Simulation summary

crystal; symmetry; system; method; strain normal to the (001) plane [%]
Cs2HI; P4/mbm; +1% biaxial strain in the (001) plane; r²SCAN; -0.320